First-principles data

Ag6CrF12 (space group #148), (01-12) face by r2SCAN => work function φ 6.51 eV
Sc2Al (space group #194), (11-20) face by r2SCAN => work function φ 3.72 eV